Simulation summary

Compound  Space group  Method  V/N [Å3/atom]
K2TiO2F2  P21/m  r2SCAN+rVV10  14.7
HfCu2P2 (hafnium copper phosphide)  P-3m1  r²SCAN  15.2
KHBr2  Pnma  r2SCAN+rVV10  28.0
SrPtSb (strontium platinum antimonide)  P-6m2  r2SCAN+rVV10  26.5
CsSeS  C2/c  r2SCAN+rVV10  36.4
CsSiBr3  R-3m  r2SCAN+rVV10  38.9
intermetallic Yb3AuHg2Cd3  P-62m  r²SCAN  24.1
Zr2WC2P  R3m  r²SCAN  13.8